DFT results

Compound & Symmetry & System & observed & Functional & Remark & Result \\
\hline
SiGe & #91 & - & Si0.5Ge0.5 (alloy, amorphous): optical gap = 1.43 eV (film, hydrogenated a-Si,Ge:H, about 50 at.% Ge, magnetron sputtered, Tauc plot) & DFT-HSE06 & - & calculated band gap 0.97 eV \\
HfTiMo2N4 & C2/m & - & - & PBEsol+DMFT & - & largest lasting moment of a d shell in the paramagnet 0.147 μB; largest instantaneous moment of a d shell 1.664 μB; mass enhancement of the quasiparticles 1.167 \\
Fe$_{2}$Co$_{4}$CGe$_{2}$ & #139 & - & - & PET-OMat-S (machine-learned potential) & - & energy of formation -0.08 eV/atom \\
PdCoO$_{2}$ delafossite & - & arsenic on the oxygen site ($\mathrm{As_{O}}$), 1-in-14 replacement & - & LDA+U & doubtful & density of states within about 0.4 eV of the Fermi level 0.326 states/eV per atom \\
Ba$_{2}$BiTaO$_{6}$ & #148 & lithium on the tantalum site ($\mathrm{Li_{Ta}}$), 1-in-4 replacement & - & DFT-r2SCAN & doubtful: the moment doesn't fit the electron count, so bands are partly filled on this k-mesh & net spin moment of the cell 1.482 μB; largest spin moment on one atom 0.152 μB \\
TiCoRhAl & #119 & - & - & DFT-r2SCAN & - & volume 13.3 Å³/atom \\
CoNiAuAgSn$_{4}$ & #8 & - & - & DFT-r2SCAN & - & density of states within about 0.4 eV of the Fermi level 0.517 states/eV per atom; shear modulus (Hill average) 40.30 GPa; Young's modulus (Hill average) 106.9 GPa; energy of mixing from Ni2AuAgSn4 and Co2AuAgSn4 in the C2/m structure 1.132 meV/atom; Poisson's ratio (Hill average) 0.327; longitudinal speed of sound in a polycrystal 4.049 km/s \\
Mn$_{2}$Fe$_{3}$Co$_{2}$ & - & (110) surface slab, thickness ≈ 11 Å, indices referred to the ordered cell, Ni substituted for the outermost Co & - & DFT-HSE06 & doubtful & work function 4.23 eV \\
CsMgTlCl6 & P312 & - & - & PET-MAD-S 1.6+D3(BJ) (machine-learned potential) & - & bulk modulus 19 GPa \\
Sc$_{7}$Ga$_{3}$N$_{2}$ & #65 & neutral vacant nitrogen site ($\mathrm{Vac_{N}}$), 24-site supercell, all Δμ = 0 relative to the elemental phases & - & DFT-HSE06 & doubtful: it includes the strain energy of another functional's geometry & defect formation energy 5.02 eV \\
Pd$_{2}$CuIn & #156 & - & - & DFT-HSE06 & - & density of states within about 0.2 eV of the Fermi level 0.319 states/eV per atom; mean Fermi velocity 8.046 10⁵ m/s \\
V$_{8}$Ga$_{2}$C$_{3}$N$_{3}$ & #164 & - & - & PET-MAD-S 1.6 (machine-learned potential) & - & shear modulus (Hill average) 127.5 GPa; Young's modulus (Hill average) 314.1 GPa; elastic constant C11 344.3 GPa; elastic constant C12 107.7 GPa; elastic constant C13 123.2 GPa; elastic constant C33 362.4 GPa \\
(101)-oriented Ba$_{5}$AgZn$_{4}$ surface & #123 & 11.8-Å-thick slab & - & r²SCAN+SOC & - & density of states within about 0.2 eV of the Fermi level 0.845 states/eV per atom \\
NaSeAsS & Cc & neutral S-on-Se antisite, 32-atom cell, from the pure elements & - & OFR2 & doubtful: it includes the strain energy of another functional's geometry & defect formation energy -0.08 eV \\
(110)-oriented zincblende lithium chloride surface & - & 11.5-Å-thick slab & - & DFT-PBEsol & - & ionization energy 7.57 eV \\
HfZrIr4Zn2 & I-4m2 & - & - & DFT-PBEsol & - & calculated band gap 0.00 eV \\
AuBi & Fm-3m & - & - & WC & doubtful: it includes the strain energy of another functional's geometry & energy of formation 0.00 eV/atom \\
V2OF4 & C2/c & - & - & PBEsol+DMFT & - & largest lasting moment of a d shell in the paramagnet 1.949 μB; largest instantaneous moment of a d shell 2.127 μB \\
cubic calcium metasilicate perovskite & #221 & yttrium on the calcium site ($\mathrm{Y_{Ca}}$), 25% Y doping & - & DFT-r2SCAN & doubtful & net spin moment of the cell 0.219 μB; largest spin moment on one atom 0.070 μB \\
Ti$_{2}$GaN MAX phase & - & silver on the gallium site ($\mathrm{Ag_{Ga}}$), 1-in-8 replacement & - & HSE03 & - & density of states within about 0.4 eV of the Fermi level 0.355 states/eV per atom \\
TaNbPt$_{3}$S$_{2}$Se$_{8}$ & #8 & - & - & r²SCAN+D3(BJ) & - & density of states within about 0.4 eV of the Fermi level 0.310 states/eV per atom; energy of mixing from Ta2Pt3S2Se8 and Nb2Pt3S2Se8 in the C2/m structure -0.347 meV/atom \\
RbBiH & #2 & - & - & MS-PBEl & - & calculated band gap 0.00 eV \\
GaAl$_{4}$N$_{5}$ & #71 & - & - & HISS & - & calculated smallest direct gap 5.699 eV; hole mass (harmonic mean over directions) 0.625 m_e \\
NaAgC$_{2}$N$_{2}$ & #166 & gold on the silver site ($\mathrm{Au_{Ag}}$), 1-in-4 replacement & - & DFT-r2SCAN & - & lattice constant a 3.609 Å; lattice constant c 27.26 Å; mean distance from the doped site to its 2 nearest neighbours 1.975 Å; change in volume per atom -0.801 % \\